RPBE//r²SCAN+rVV10 run on H-covered Si(111) with one adatom bound to each topmost Si, etch step (*Si)3Si• + F2(g) → (*Si)3SiF + F(g) (the dangling bond taking F from F2), 1.15 nm² surface cell (remark: r2SCAN+rVV10 missed its lab check on barriers; no saddle was found; other bonds change too; semilocal DFT tends to lower or remove radicals' barriers) finished: overall activation barrier including desorption (largest uphill energy difference from any state to a later one) = 2.96 eV
ωB97M-V//r²SCAN+rVV10 run on a-SiO2 with 4.1 OH/nm², etch step (*O)2SiF(OH) + HF(g) + NH3(g) → (*O)SiF2(OH) + *OH + NH3(g) (HF breaking the Si-O back bond, with NH3 as the proton's relay), initial bond lengths at one Si site: Si–F 1.59 Å, Si–O 1.59, 1.61, 1.63 Å, cell area 1.45 nm² (remark: r2SCAN+rVV10 missed its lab check on barriers; a better way to the gas may need less; one patch of a glass that a learned potential made; one site of one small amorphous model; the reference surface relaxed to a lower form; the surface is metastable, as it has a lower form) finished: maximum energy climb along the path through desorption, from any state to a later one = 1.02 eV